Compound & Symmetry & Case & Functional & Remark & Result \\
\hline
caesium hexachloroniobate(V) & R-3, no. 148 & - & r2SCAN-L & - & volume 28.7 Å³ per atom \\
AuKTe & P6₃/mmc, no. 194 & - & PBEsol & - & elastic constant C44 10.63 GPa; Poisson's ratio (Hill average) 0.276; longitudinal speed of sound in a polycrystal 2.888 km/s; transverse speed of sound in a polycrystal 1.607 km/s; elastic Debye temperature 170.1 K \\
ScBiO4 & Cmmm & - & r2SCAN & - & density 6.779 g/cm³; mean distance to the nearest neighbour 2.095 Å; lattice constant a 6.751 Å; lattice constant b 7.005 Å; lattice constant c 3.293 Å; mean distance from the Sc site to its 6 nearest neighbours 2.115 Å \\
Lu₃YS₈ & P1, no. 1 & - & vdW-DF-C09 & - & hole mass (harmonic mean over directions) 0.786 m_e \\
MnCu2SiS4 & Pmn21 & - & HSE06 & - & calculated band gap 2.52 eV \\
AgNaBr₆ & R-3, no. 148 & - & PBEsol & - & volume 28.5 Å³ per atom \\
TaZrScO₆ & P4₂nm, no. 102 & (001) plane strained biaxially by +2.4%, remaining dimensions unchanged & B1WC & - & calculated band gap 4.60 eV \\
Al₅P₄Sb & Imm2, no. 44 & - & r2SCAN+D4 & - & volume 21.9 Å³ per atom \\
CuTa₃ & P4/mmm, no. 123 & - & OFR2 & - & volume 16.3 Å³ per atom \\
Rb2TiBr4I2 & C2/m & - & r2SCAN & doubtful & mean electron mass 2.06 electron masses \\
SrCsP & P4/nmm, no. 129 & - & LDA & - & energy of formation -0.91 eV per atom \\
MoAgNi2 & I-4m2 & - & MACE-MPA-0 (machine-learned potential) & without LO-TO splitting & top optical phonon 222 cm⁻¹ \\
GaIn₂As₂Sb & Cm, no. 8 & - & HSE06 & doubtful: it includes the strain energy of another functional's geometry & energy of formation -0.31 eV per atom \\
VCsCl₆ & F-43m, no. 216 & - & PBEsol & - & calculated band gap 0.90 eV \\
Pt3Pd & I4/mmm & - & r2SCAN & without LO-TO splitting & top optical phonon 201 cm⁻¹ \\
Ga₂ZnSTe₂Se & P1, no. 1 & +1.6% equibiaxial strain in (100) & rev-vdW-DF2 & - & energy relative to the unstrained cell 3.222 meV/atom; mean in-plane stress, positive in tension 1.010 GPa \\